Simulation summary

We ran r2SCAN+rVV10 on SiH2(NHtBu)2 adsorbed on bare rutile SnO2(110) (intact molecule, surface coverage 0.58 nm^-2) (remark: at best metastable, as a reacted form is lower in r2SCAN+rVV10) and found that its deformation energy of the surface is 0.53 eV, its deformation energy of the adsorbate is 0.83 eV, its interaction energy of the deformed adsorbate and surface is -3.97 eV and its nonlocal dispersion term of the adsorption energy is -0.82 eV. We ran r2SCAN+rVV10 on atomic O adsorbed on TiN(111), with a full layer of O in the places of the next N (adsorbate loading of 1.08 per nm²) (remark: an idealized termination; a bond of the surface opens) and found that its deformation energy of the surface is 2.36 eV, its interaction energy of the deformed adsorbate and surface is -7.76 eV, its nonlocal dispersion term of the adsorption energy is 0.06 eV, its zero-point energy change on adsorption is 0.08 eV and its highest harmonic wavenumber of the adsorbate is 1059 cm-1.